LiVF6 in C2/m, No. 12, neutral vacant F site (Va_F) (site 1 of 2), 32-atom host supercell by r2SCAN → total spin magnetic moment of the cell 1 Bohr magnetons, largest single-site spin moment (m_max) 0.599 Bohr magnetons
CsK2ScP2O8 in P-3m1, neutral H interstitial, 28-atom cell by SOGGA (remark: doubtful) → total spin magnetic moment of the cell 0.058 Bohr magnetons, largest single-site spin moment (m_max) 0.047 Bohr magnetons
Sc3GaO6 in R-3, No. 148, substitutional Ge on the Ga site (GeGa) (site 1 of 2), substituted fraction x = 1/4 by HSE06 (remark: doubtful) → total spin magnetic moment of the cell 0.000 Bohr magnetons, largest single-site spin moment (m_max) 0.000 Bohr magnetons
CaMnF5 in C2/c, No. 15, substitutional Mg on the Mn site (MgMn), substituted fraction x = 1/4 by r2SCAN (remark: not the ground state) → total spin magnetic moment of the cell 11 Bohr magnetons, largest single-site spin moment (m_max) 3.190 Bohr magnetons
wurtzite cadmium(II) telluride, substitutional vanadium on the Cd site, substituted fraction x = 1/18 by HSE06 → total spin magnetic moment of the cell 3 Bohr magnetons, largest single-site spin moment (m_max) 2.687 Bohr magnetons
AsP, Ge substituting for As in a sheet, 25% Ge by r2SCAN+D3(BJ)-ATM (remark: doubtful) → total spin magnetic moment of the cell 0.440 Bohr magnetons, largest single-site spin moment (m_max) 0.098 Bohr magnetons
orthorhombic copper metagermanate, substitutional Ru on the Ge site (RuGe), 25% Ru substitution by r2SCAN+rVV10 (remark: not the ground state; doubtful: the moment doesn't fit the electron count, so bands are partly filled on this k-mesh) → total spin magnetic moment of the cell 3.565 Bohr magnetons, largest single-site spin moment (m_max) 0.637 Bohr magnetons
KSbP2O8 in R-3, N substituting for O (4-fold site), 1 in 32 by r2SCAN+rVV10 → total spin magnetic moment of the cell 1 Bohr magnetons, largest single-site spin moment (m_max) 0.567 Bohr magnetons
K2TaNbO6 in Imm2, neutral O vacancy (site 2 of 3), 30-atom cell by r2SCAN (remark: doubtful: the moment doesn't fit the electron count, so bands are partly filled on this k-mesh) → total spin magnetic moment of the cell 1.026 Bohr magnetons, largest single-site spin moment (m_max) 0.116 Bohr magnetons
Ba2P7I in P2_1/m, No. 11, substitutional Se on the P site (SeP) (site 5 of 5), substituted fraction x = 1/28 by r2SCAN → total spin magnetic moment of the cell 1 Bohr magnetons, largest single-site spin moment (m_max) 0.187 Bohr magnetons
Ga7AlP4As4 in R3m, neutral As vacancy (site 3 of 4), 48-atom cell by PBEsol (remark: doubtful: the moment doesn't fit the electron count, so bands are partly filled on this k-mesh) → total spin magnetic moment of the cell 0.500 Bohr magnetons, largest single-site spin moment (m_max) 0.049 Bohr magnetons
tetragonal SrTiO3 in I4/mcm, As substituting for Ti, 1 in 8 by LDA (remark: doubtful) → total spin magnetic moment of the cell 0.007 Bohr magnetons, largest single-site spin moment (m_max) 0.001 Bohr magnetons
LiNbO3-type magnesium metatitanate, substitutional Mo on the Ti site (MoTi), substituted fraction x = 1/8 by mBJ → total spin magnetic moment of the cell 2 Bohr magnetons, largest single-site spin moment (m_max) 1.600 Bohr magnetons
L12 VPd3, substitutional Y on the Pd site (Y_Pd), substituted fraction x = 1/24 by HSE06 (remark: doubtful) → total spin magnetic moment of the cell 16.03 Bohr magnetons
KH2N in P2_12_12, No. 18, neutral vacant N site (VN), 32-atom host supercell by PBEsol (remark: doubtful: the cell isn't fully relaxed) → total spin magnetic moment of the cell 0.593 Bohr magnetons, largest single-site spin moment (m_max) 0.013 Bohr magnetons
HInO2 in P2_13, No. 198, substitutional Cd on the In site (CdIn), substituted fraction x = 1/8 by PBEsol → total spin magnetic moment of the cell 1 Bohr magnetons, largest single-site spin moment (m_max) 0.101 Bohr magnetons
NaSrRhF6 in P312, No. 149, substitutional La on the Sr site (LaSr), 25% La substitution by PBEsol → total spin magnetic moment of the cell 1 Bohr magnetons, largest single-site spin moment (m_max) 0.351 Bohr magnetons
MgZn3S4 in Cm, Ga substituting for Zn (site 1 of 3), 1 in 12 by LDA (remark: doubtful) → total spin magnetic moment of the cell 0.005 Bohr magnetons, largest single-site spin moment (m_max) 0.001 Bohr magnetons
CdMnBr4 in R-3m, Ga substituting for Mn, 1 in 4 by BEEF-vdW (remark: doubtful: the moment doesn't fit the electron count, so bands are partly filled on this k-mesh) → total spin magnetic moment of the cell 14.23 Bohr magnetons, largest single-site spin moment (m_max) 4.462 Bohr magnetons
CsTe in Pbam, Ba substituting for Cs, 25% Ba by PBEsol (remark: doubtful: the moment doesn't fit the electron count, so bands are partly filled on this k-mesh) → total spin magnetic moment of the cell 0.900 Bohr magnetons, largest single-site spin moment (m_max) 0.328 Bohr magnetons
ordered Ga0.25Al0.75Sb in Cc, No. 9, substitutional Ti on the Al site (TiAl) (site 1 of 3), substituted fraction x = 1/12 by r2SCAN+D3(BJ)-ATM → total spin magnetic moment of the cell 1 Bohr magnetons, largest single-site spin moment (m_max) 0.945 Bohr magnetons
Ga2AlP3 in Cm, neutral P vacancy (site 3 of 6), 36-atom cell by PBEsol (remark: doubtful) → total spin magnetic moment of the cell 0.216 Bohr magnetons, largest single-site spin moment (m_max) 0.020 Bohr magnetons
6H-barium titanium oxide, substitutional vanadium on the Ti site (site 1 of 2), substituted fraction x = 1/6 by optB86b-vdW → total spin magnetic moment of the cell 1 Bohr magnetons, largest single-site spin moment (m_max) 0.843 Bohr magnetons
Cs2AuBr7 in I4/mmm, No. 139, neutral vacant Br site (VBr) (next to 1 Br), 30-atom host supercell by LDA → total spin magnetic moment of the cell 1 Bohr magnetons, largest single-site spin moment (m_max) 0.329 Bohr magnetons